Compound  Symmetry  Functional  Remark  Excess enthalpy over a mechanical mixture of C2/m Sc5SiSe5 and C2/m Sc5SiS5 [meV atom⁻¹]
Sc5SiSe4S  C2/m  OFR2  doubtful: it includes the strain energy of another functional's geometry  4.079